Calculated properties

a collision-limit estimate on ωB97M-V//PBE0-D3(BJ) gives the gas-phase reaction TaCl2(NMe2)3 → TaCl2(NMe2)2 + NMe2 (remark: not checked against measurements) an upper bound on log10(k∞/s⁻¹) at 200 °C of -10.9, an upper bound on log10(k∞/s⁻¹) at 300 °C of -5.6 and an upper bound on log10(k∞/s⁻¹) at 400 °C of -1.9.
a collision-limit estimate on ωB97M-V//PBE0-D3(BJ) predicts that the gas-phase reaction SiCl3(NHiPr) → SiCl3 + NHiPr (remark: not checked against measurements) has an upper bound on log10(k∞/s⁻¹) at 200 °C of -29.2, an upper bound on log10(k∞/s⁻¹) at 300 °C of -20.6 and an upper bound on log10(k∞/s⁻¹) at 400 °C of -14.5.
a collision-limit estimate on PBE0-D3(BJ) gives the gas-phase reaction SnCl4(SMe2) → SnCl4 + Me2S (remark: not checked against measurements) an upper bound on log10(k∞/s⁻¹) at 200 °C of 12.0 and an upper bound on log10(k∞/s⁻¹) at 300 °C of 13.0.
a collision-limit estimate on r2SCAN-D4//PBE0-D3(BJ) predicts that the gas-phase reaction ZrF(OH)3 → ZrF(OH)2 + OH (remark: not checked against measurements) has an upper bound on log10(k∞/s⁻¹) at 200 °C of -39.2, an upper bound on log10(k∞/s⁻¹) at 300 °C of -29.4 and an upper bound on log10(k∞/s⁻¹) at 400 °C of -22.6.
a collision-limit estimate on ωB97M(2)//PBE0-D3(BJ) gives the gas-phase reaction InH2Ph → InH2 + Ph (remark: not checked against measurements) an upper bound on log10(k∞/s⁻¹) at 200 °C of -17.2, an upper bound on log10(k∞/s⁻¹) at 300 °C of -11.0 and an upper bound on log10(k∞/s⁻¹) at 400 °C of -6.7.
a collision-limit estimate on CCSD(T)//PBE0-D3(BJ) gives the gas-phase reaction Si(NMe2)(OiPr)3 → Si(OiPr)3 + NMe2 (remark: not checked against measurements) an upper bound on log10(k∞/s⁻¹) at 200 °C of -27.6, an upper bound on log10(k∞/s⁻¹) at 300 °C of -19.2 and an upper bound on log10(k∞/s⁻¹) at 400 °C of -13.3.
a collision-limit estimate on ωB97M-V//PBE0-D3(BJ) gives the gas-phase reaction FeCpEt(CO)2 → FeCpEt(CO) + CO (remark: not checked against measurements; a ground state's spin is unsure) an upper bound on log10(k∞/s⁻¹) at 200 °C of 5.5, an upper bound on log10(k∞/s⁻¹) at 300 °C of 7.6 and an upper bound on log10(k∞/s⁻¹) at 400 °C of 9.1.
a collision-limit estimate on PBE0-D3(BJ) predicts that the gas-phase reaction W(CF3)F5 → WF5 + CF3 (remark: not checked against measurements) has an upper bound on log10(k∞/s⁻¹) at 200 °C of 2.5, an upper bound on log10(k∞/s⁻¹) at 300 °C of 5.6 and an upper bound on log10(k∞/s⁻¹) at 400 °C of 7.7.
a collision-limit estimate on r2SCAN-D4//PBE0-D3(BJ) gives the gas-phase reaction Ag(OMe) → Ag + OMe (remark: not checked against measurements) an upper bound on log10(k∞/s⁻¹) at 200 °C of -2.1, an upper bound on log10(k∞/s⁻¹) at 300 °C of 1.0 and an upper bound on log10(k∞/s⁻¹) at 400 °C of 3.2.
a collision-limit estimate on CCSD(T)//PBE0-D3(BJ) gives the gas-phase reaction GeMe3(GeH3) → GeMe3 + GeH3 (remark: not checked against measurements) an upper bound on log10(k∞/s⁻¹) at 200 °C of -14.9, an upper bound on log10(k∞/s⁻¹) at 300 °C of -9.1 and an upper bound on log10(k∞/s⁻¹) at 400 °C of -5.0.
a collision-limit estimate on ωB97M-V//PBE0-D3(BJ) gives the gas-phase reaction MnCp(CO)2(SMe2) → MnCp(CO)2 + Me2S (remark: not checked against measurements; unsure, as CCSD(T) disagrees; a ground state's spin is unsure) an upper bound on log10(k∞/s⁻¹) at 200 °C of 6.8, an upper bound on log10(k∞/s⁻¹) at 300 °C of 9.1 and an upper bound on log10(k∞/s⁻¹) at 400 °C of 10.7.
a collision-limit estimate on ωB97M(2)//PBE0-D3(BJ) predicts that the gas-phase reaction In(NH2)2(NMe2) → In(NH2)(NMe2) + NH2 (remark: not checked against measurements) has an upper bound on log10(k∞/s⁻¹) at 200 °C of -15.3, an upper bound on log10(k∞/s⁻¹) at 300 °C of -9.4 and an upper bound on log10(k∞/s⁻¹) at 400 °C of -5.3.
a collision-limit estimate on r2SCAN-D4//PBE0-D3(BJ) gives the gas-phase reaction Ca(MeCp)2 → Ca(MeCp) + MeCp (remark: not checked against measurements) an upper bound on log10(k∞/s⁻¹) at 200 °C of -20.4, an upper bound on log10(k∞/s⁻¹) at 300 °C of -13.3 and an upper bound on log10(k∞/s⁻¹) at 400 °C of -8.4.
a collision-limit estimate on PBE0-D3(BJ) predicts that the gas-phase reaction [Mg(Me-amd)2]2 → 2 Mg(Me-amd)2 (Me-amd: N,N'-dimethylacetamidinato) (remark: not checked against measurements) has an upper bound on log10(k∞/s⁻¹) at 200 °C of 6.1, an upper bound on log10(k∞/s⁻¹) at 300 °C of 8.7 and an upper bound on log10(k∞/s⁻¹) at 400 °C of 10.4.
a collision-limit estimate on r2SCAN-D4//PBE0-D3(BJ) gives the gas-phase reaction Si(OH)4 → Si(OH)3 + OH (remark: not checked against measurements) an upper bound on log10(k∞/s⁻¹) at 200 °C of -41.5, an upper bound on log10(k∞/s⁻¹) at 300 °C of -31.0 and an upper bound on log10(k∞/s⁻¹) at 400 °C of -23.6.
a collision-limit estimate on CCSD(T)//PBE0-D3(BJ) gives the gas-phase reaction RuH2(CO)4 → RuH2(CO)3 + CO (remark: not checked against measurements) an upper bound on log10(k∞/s⁻¹) at 200 °C of 1.6, an upper bound on log10(k∞/s⁻¹) at 300 °C of 4.5 and an upper bound on log10(k∞/s⁻¹) at 400 °C of 6.5.